DFT results

Q: What does DFT-r2SCAN give for ordered Mg₀.₅Hg₀.₅O (C2/c, no. 15) (at 600 K)?
A: The phonon thermal conductivity in the a direction inside one 100 nm grain is 4.7 W/mK, the κL ∥ b (within one 100 nm grain) is 4.2 W/mK and the κL along c in a single 100 nm grain is 5.2 W/mK.

Task: estimate the r2SCAN+rVV10 result for CuAlSnSe4 (I-4) (at 300 K).
Answer: phonon thermal conductivity in the a direction inside one 100 nm grain 2.4 W/mK, κL ∥ b (within one 100 nm grain) 2.4 W/mK and κL along c in a single 100 nm grain 2.8 W/mK

Task: estimate the r2SCAN+rVV10 result for SnPtS₄ (P2/m, no. 10) (at 600 K).
Answer: phonon thermal conductivity in the a direction inside one 100 nm grain 10 W/mK, κL ∥ b (within one 100 nm grain) 12 W/mK and κL along c in a single 100 nm grain 0.61 W/mK

Task: estimate the r2SCAN+rVV10 result for KSmS2 (R-3m) (at 300 K).
Answer: phonon thermal conductivity in the a direction inside one 100 nm grain 4.2 W/mK, κL ∥ b (within one 100 nm grain) 4.2 W/mK and κL along c in a single 100 nm grain 1.6 W/mK

Q: What does r2SCAN+rVV10 give for PbO (Pmn21) (at 300 K)?
A: The phonon thermal conductivity in the a direction inside one 100 nm grain is 5.3 W/mK, the κL ∥ b (within one 100 nm grain) is 0.74 W/mK and the κL along c in a single 100 nm grain is 3.8 W/mK.

Q: What does DFT-r2SCAN give for γ-AlLiSiO₄ (at 300 K)?
A: The phonon thermal conductivity in the a direction inside one 100 nm grain is 4.3 W/mK, the κL ∥ b (within one 100 nm grain) is 6.2 W/mK and the κL along c in a single 100 nm grain is 4.5 W/mK.

Task: estimate the DFT-r2SCAN result for Li₁₂Na₃RbSi₄O₁₆ (I4/m, no. 87) (at 600 K).
Answer: phonon thermal conductivity in the a direction inside one 100 nm grain 1.5 W/mK, κL ∥ b (within one 100 nm grain) 1.5 W/mK and κL along c in a single 100 nm grain 1.8 W/mK

Q: What does DFT-r2SCAN give for holmium pentaphosphide (P2₁/m, no. 11) (at 300 K)?
A: The phonon thermal conductivity in the a direction inside one 100 nm grain is 3.3 W/mK, the κL ∥ b (within one 100 nm grain) is 5.2 W/mK and the κL along c in a single 100 nm grain is 4.0 W/mK.

Q: What does DFT-r2SCAN give for GaPdF₆ (P1̄, no. 2) (at 600 K)?
A: The phonon thermal conductivity in the a direction inside one 100 nm grain is 3.8 W/mK, the κL ∥ b (within one 100 nm grain) is 3.2 W/mK and the κL along c in a single 100 nm grain is 4.7 W/mK.

Task: estimate the DFT-r2SCAN result for Ta₂Sr₄O₉ (P3̄c1, no. 165) (at 300 K).
Answer: phonon thermal conductivity in the a direction inside one 100 nm grain 1.5 W/mK, κL ∥ b (within one 100 nm grain) 1.5 W/mK and κL along c in a single 100 nm grain 1.7 W/mK

Q: What does r2SCAN+rVV10 give for GaAgSiSe₄ (I4̄, no. 82) (at 600 K)?
A: The phonon thermal conductivity in the a direction inside one 100 nm grain is 0.70 W/mK, the κL ∥ b (within one 100 nm grain) is 0.70 W/mK and the κL along c in a single 100 nm grain is 0.81 W/mK.

Task: estimate the r2SCAN+U result for NiCoP4O12 (C2/c) (at 300 K).
Answer: phonon thermal conductivity in the a direction inside one 100 nm grain 1.5 W/mK, κL ∥ b (within one 100 nm grain) 1.7 W/mK and κL along c in a single 100 nm grain 1.6 W/mK

Task: estimate the DFT-r2SCAN result for InSrAsO (P6₃mc, no. 186) (at 300 K).
Answer: phonon thermal conductivity in the a direction inside one 100 nm grain 4.0 W/mK, κL ∥ b (within one 100 nm grain) 4.0 W/mK and κL along c in a single 100 nm grain 2.2 W/mK

Q: What does r2SCAN+rVV10 give for 3R-zirconium dichloride (at 600 K)?
A: The phonon thermal conductivity in the a direction inside one 100 nm grain is 12 W/mK, the κL ∥ b (within one 100 nm grain) is 12 W/mK and the κL along c in a single 100 nm grain is 0.57 W/mK.

Q: What does DFT-r2SCAN give for Sc₂Ag₂GeO₆ (C2/m, no. 12) (at 300 K)?
A: The phonon thermal conductivity in the a direction inside one 100 nm grain is 7.4 W/mK, the κL ∥ b (within one 100 nm grain) is 6.8 W/mK and the κL along c in a single 100 nm grain is 8.4 W/mK.

Q: What does DFT-r2SCAN give for potassium erbium double tungstate (C2/c, no. 15) (at 300 K)?
A: The phonon thermal conductivity in the a direction inside one 100 nm grain is 2.0 W/mK, the κL ∥ b (within one 100 nm grain) is 1.5 W/mK and the κL along c in a single 100 nm grain is 2.7 W/mK.

Q: What does r2SCAN+rVV10 give for In₂TeS₂ (I4₁md, no. 109) (at 600 K)?
A: The phonon thermal conductivity in the a direction inside one 100 nm grain is 0.62 W/mK, the κL ∥ b (within one 100 nm grain) is 0.62 W/mK and the κL along c in a single 100 nm grain is 0.60 W/mK.

Q: What does DFT-r2SCAN give for calcite-type aluminum orthoborate (R3̄c, no. 167) (at 300 K)?
A: The phonon thermal conductivity in the a direction inside one 100 nm grain is 30 W/mK, the κL ∥ b (within one 100 nm grain) is 30 W/mK and the κL along c in a single 100 nm grain is 27 W/mK.

Q: What does r2SCAN+U give for ScVP₂O₈ (C2/m, no. 12) (at 600 K)?
A: The phonon thermal conductivity in the a direction inside one 100 nm grain is 3.8 W/mK, the κL ∥ b (within one 100 nm grain) is 6.1 W/mK and the κL along c in a single 100 nm grain is 4.5 W/mK.

Task: estimate the r2SCAN+U result for VTiO₄ (Cm, no. 8) (at 300 K).
Answer: phonon thermal conductivity in the a direction inside one 100 nm grain 5.4 W/mK, κL ∥ b (within one 100 nm grain) 10 W/mK and κL along c in a single 100 nm grain 11 W/mK

Task: estimate the r2SCAN+U+rVV10 result for MnBr2 (P-3m1) (at 300 K).
Answer: phonon thermal conductivity in the a direction inside one 100 nm grain 3.1 W/mK, κL ∥ b (within one 100 nm grain) 3.1 W/mK and κL along c in a single 100 nm grain 0.50 W/mK

Task: estimate the r2SCAN+rVV10 result for PaAcS₄ (P4/mmm, no. 123) (at 300 K).
Answer: phonon thermal conductivity in the a direction inside one 100 nm grain 3.8 W/mK, κL ∥ b (within one 100 nm grain) 3.8 W/mK and κL along c in a single 100 nm grain 2.1 W/mK

Q: What does DFT-r2SCAN give for Mg2NiCr3S8 (R-3m) (at 300 K) (remark: metallic, and in good metals electrons carry most of the heat; the lattice part leaves out scattering by electrons, so may be too high)?
A: The phonon thermal conductivity in the a direction inside one 100 nm grain is 4.3 W/mK, the κL ∥ b (within one 100 nm grain) is 4.3 W/mK and the κL along c in a single 100 nm grain is 3.0 W/mK.

Q: What does DFT-r2SCAN give for post-aragonite barium carbonate (at 300 K)?
A: The phonon thermal conductivity in the a direction inside one 100 nm grain is 1.1 W/mK, the κL ∥ b (within one 100 nm grain) is 1.4 W/mK and the κL along c in a single 100 nm grain is 1.4 W/mK.

Q: What does r2SCAN+rVV10 give for HfMnSe₄ (P2/m, no. 10) (at 600 K)?
A: The phonon thermal conductivity in the a direction inside one 100 nm grain is 1.8 W/mK, the κL ∥ b (within one 100 nm grain) is 3.3 W/mK and the κL along c in a single 100 nm grain is 0.38 W/mK.

Q: What does DFT-r2SCAN give for Mg2CdS3 (Fdd2) (at 300 K)?
A: The phonon thermal conductivity in the a direction inside one 100 nm grain is 3.1 W/mK, the κL ∥ b (within one 100 nm grain) is 2.3 W/mK and the κL along c in a single 100 nm grain is 3.0 W/mK.

Task: estimate the r2SCAN+rVV10 result for Sc2S3 (P-3m1) (at 600 K).
Answer: phonon thermal conductivity in the a direction inside one 100 nm grain 3.6 W/mK, κL ∥ b (within one 100 nm grain) 3.6 W/mK and κL along c in a single 100 nm grain 0.57 W/mK

Q: What does DFT-r2SCAN give for schiavinatoite (NbBO₄) (at 300 K)?
A: The phonon thermal conductivity in the a direction inside one 100 nm grain is 17 W/mK, the κL ∥ b (within one 100 nm grain) is 17 W/mK and the κL along c in a single 100 nm grain is 21 W/mK.

Task: estimate the DFT-r2SCAN result for YWN3 (Ama2) (at 300 K).
Answer: phonon thermal conductivity in the a direction inside one 100 nm grain 6.8 W/mK, κL ∥ b (within one 100 nm grain) 2.5 W/mK and κL along c in a single 100 nm grain 2.3 W/mK

Task: estimate the DFT-r2SCAN result for GaCaF₅ (C2/c, no. 15) (at 300 K).
Answer: phonon thermal conductivity in the a direction inside one 100 nm grain 2.7 W/mK, κL ∥ b (within one 100 nm grain) 1.9 W/mK and κL along c in a single 100 nm grain 2.6 W/mK

Q: What does r2SCAN+U give for BiCoSeO6 (P-31c) (at 300 K)?
A: The phonon thermal conductivity in the a direction inside one 100 nm grain is 6.7 W/mK, the κL ∥ b (within one 100 nm grain) is 6.7 W/mK and the κL along c in a single 100 nm grain is 4.2 W/mK.

Task: estimate the DFT-r2SCAN result for NaGe3P3 (Pmc21) (at 300 K).
Answer: phonon thermal conductivity in the a direction inside one 100 nm grain 7.0 W/mK, κL ∥ b (within one 100 nm grain) 0.56 W/mK and κL along c in a single 100 nm grain 1.3 W/mK